Computed values

* SiH3SiHSiH3 adsorbed on Si-terminated C54-TiSi2(111) precovered with 3.9 (Cp) per nm², 1.82 nm² cell: r²SCAN+rVV10//rev-vdW-DF2 (remark: the same calculation in rev-vdW-DF2 missed its lab check on clean surfaces; the layer rearranges into a higher form than its reference, and a lower one may exist; the layer has a lower arrangement that the search missed; the clean surface's cell may differ in width) change in adsorption energy from the clean surface (positive if weaker) 1.51 eV
* initially bare Si(111), with adatoms and rest atoms (2×2), after adsorbing 5.9 HF per nm², 1.53 nm² cell: r²SCAN+rVV10 (remark: a rebuilt layer, which a real surface needn't reach) number of broken back bonds in the cell 9